Calculated properties

r²SCAN+rVV10 predicts that a substitutional copper impurity at the gallium site (Cu_Ga) in gallium(II) sulfide (GaS) (space group R-3m, No. 166) (sublattice concentration 1/14) has an energy of substitution of 1.66 eV.

r²SCAN+SOC predicts that a substitutional indium impurity at the aluminum site (In_Al) (site 1 of 3) in ordered Ga0.625Al0.375As0.875Sb0.125 (space group Pm, No. 6) (sublattice concentration 1/6) (remark: doubtful: it includes the strain energy of another functional's geometry) has an energy of substitution of 0.58 eV.

GGA-PBEsol gives a substitutional iron impurity at the palladium site (Fe_Pd) (5-fold site) in Y2Pd3ZnSi4 (space group P-4m2, No. 115) (sublattice concentration 1/12) an energy of substitution of 0.40 eV.

PET-OMat-S (machine-learned potential) predicts that a substitutional germanium impurity at the carbon site (Ge_C) in Hf6C (space group P-31m, No. 162) (sublattice concentration 1/4) has an energy of substitution of 3.12 eV.

rVV10 gives a substitutional indium impurity at the tin site (In_Sn) (site 1 of 2) in Zr2TiSn2Se10 (space group P3m1, No. 156) (sublattice concentration 1/6) an energy of substitution of 0.25 eV.

r2SCAN meta-GGA predicts that a substitutional lithium impurity at the chromium site (Li_Cr) in Fr2CrSe2 (space group Ibam, No. 72) (sublattice concentration 1/6) (remark: doubtful: it includes the strain energy of another functional's geometry) has an energy of substitution of -1.62 eV.

AM05 gives Zn substituting for In (site 1 of 5) in In7GaAs7Sb (space group Cm) (1 in 14) (remark: doubtful: it includes the strain energy of another functional's geometry) an energy of substitution of 0.67 eV.

GGA-PBEsol predicts that a substitutional selenium impurity at the oxygen site (Se_O) (site 2 of 2) in trirutile Ta2VO6 (sublattice concentration 1/24) (remark: not the ground state) has an energy of substitution of 5.86 eV.

GGA-PBEsol gives a substitutional lead impurity at the sodium site (Pb_Na) in CsNa2H3 (space group Immm, No. 71) (sublattice concentration 1/18) an energy of substitution of 2.11 eV.

mBEEF predicts that I substituting for Te (site 2 of 7) in Ge2Sb4SeTe7 (space group Pm) (1 in 14) (remark: doubtful: it includes the strain energy of another functional's geometry) has an energy of substitution of 0.38 eV.

r²SCAN+rVV10 predicts that a substitutional arsenic impurity at the oxygen site (As_O) in lithium niobite (LiNbO2) (sublattice concentration 1/16) has an energy of substitution of 7.48 eV.

SCAN+rVV10 gives a substitutional bismuth impurity at the selenium site (Bi_Se) (site 2 of 6) in ordered Hf0.25Zr0.75Se1.5Te0.5 (space group P3m1, No. 156) (sublattice concentration 1/18) (remark: doubtful: it includes the strain energy of another functional's geometry) an energy of substitution of 2.84 eV.

r2SCAN meta-GGA gives a substitutional cesium impurity at the barium site (Cs_Ba) in barium nickelate (BaNiO3) (space group P63mc, No. 186) (sublattice concentration 1/6) (remark: doubtful) an energy of substitution of 5.13 eV.

HSE06 hybrid DFT predicts that As substituting for Ge (next to 1 Ge, 3 Hf and 5 Mo) in Hf2Mo3Ge4 (space group P21/c) (1 in 16) (remark: doubtful: it includes the strain energy of another functional's geometry) has an energy of substitution of 0.12 eV.

r2SCAN meta-GGA predicts that Hf substituting for Ta in ScTaRuFe (space group F-43m) (1 in 8) has an energy of substitution of -0.51 eV.

r2SCAN meta-GGA predicts that Nb substituting for Hf in Hf2MnPd9 (space group P4/mmm) (1 in 4) has an energy of substitution of 1.58 eV.

r²SCAN+D3(BJ) gives Mg substituting for Zn in Sr2ZnIn2 (space group C2/m) (1 in 6) an energy of substitution of 0.21 eV.

GGA-PBEsol gives a substitutional vanadium impurity at the chromium site (site 1 of 3) in TlCr5Se8 (space group P-1, No. 2) (sublattice concentration 1/10) an energy of substitution of -0.32 eV.

TM predicts that a substitutional tin impurity at the zinc site (Sn_Zn) (site 2 of 2) in ordered Cd0.2Hg0.4Zn0.4Te (space group P1, No. 1) (sublattice concentration 1/6) (remark: doubtful: it includes the strain energy of another functional's geometry) has an energy of substitution of 0.80 eV.

PET-OMat-S (machine-learned potential) predicts that a substitutional arsenic impurity at the phosphorus site (As_P) in Ta4CoP (space group I422, No. 97) (sublattice concentration 1/4) has an energy of substitution of 1.25 eV.

GGA-PBEsol gives a substitutional gold impurity at the copper site (Au_Cu) (site 4 of 5) in Pt3AgCu8 (space group Pmmm, No. 47) (sublattice concentration 1/32) an energy of substitution of 0.35 eV.

SOGGA gives Cl substituting for Se (site 2 of 2) in Y8GaP3Se4 (space group R-3m) (1 in 8) (remark: doubtful: it includes the strain energy of another functional's geometry) an energy of substitution of 0.65 eV.

r2SCAN meta-GGA gives a substitutional nitrogen impurity at the oxygen site (N_O) (next to 2 Ir and 1 W) in IrWO5 (space group Amm2, No. 38) (sublattice concentration 1/20) (remark: doubtful) an energy of substitution of 2.66 eV.

r²SCAN+D3(BJ)-ATM predicts that a substitutional mercury impurity at the silver site (Hg_Ag) in AgCN4H4 (space group P-1, No. 2) (sublattice concentration 1/4) has an energy of substitution of 0.93 eV.

HSE06 hybrid DFT gives a substitutional cadmium impurity at the gallium site (Cd_Ga) in Mg5GaSn (space group P4/mmm, No. 123) (sublattice concentration 1/8) an energy of substitution of 0.44 eV.

DFT-LDA predicts that a substitutional germanium impurity at the carbon site (Ge_C) (next to 3 Mo and 1 Ta) in TaMoSiC3 (space group P3m1, No. 156) (sublattice concentration 1/12) (remark: doubtful: it includes the strain energy of another functional's geometry) has an energy of substitution of 0.54 eV.

r2SCAN meta-GGA gives a substitutional zinc impurity at the indium site (Zn_In) (site 1 of 2) in In2Al5As7 (space group R3m, No. 160) (sublattice concentration 1/6) an energy of substitution of 0.52 eV.

r²SCAN+D3(BJ) gives a substitutional zirconium impurity at the titanium site (Zr_Ti) in TiMoGe4 (space group C2/m, No. 12) (sublattice concentration 1/6) (remark: doubtful: it includes the strain energy of another functional's geometry) an energy of substitution of -0.03 eV.

HSE06 hybrid DFT predicts that Ge substituting for P (site 2 of 2) in In5P3As2 (space group C2/m) (1 in 9) has an energy of substitution of 0.85 eV.

SevenNet-0 (machine-learned potential) predicts that a substitutional germanium impurity at the carbon site (Ge_C) in Si5C (space group Cmc21, No. 36) (sublattice concentration 1/6) has an energy of substitution of -0.34 eV.

GGA-PBEsol predicts that Zr substituting for La in LaCoC (space group P42/mmc) (1 in 8) has an energy of substitution of -0.35 eV.

BEEF-vdW predicts that a substitutional vanadium impurity at the tantalum site in tantalum monoboride (TaB) (space group Cmcm, No. 63) (sublattice concentration 1/14) (remark: doubtful: it includes the strain energy of another functional's geometry) has an energy of substitution of 0.26 eV.